formula & space group & theory & result \\
\hline
monoclinic CrTa$_2$O$_6$ & C2/m, No. 12 & r²SCAN+U & energy above the hull (EAH) 72 meV/atom; ρ 7.55 g/cc; formation energy with SOC -2.859 eV per atom \\
CaCoTeO6 & C2 & HSE06 hybrid DFT & calculated E$_g$ 2.87 eV \\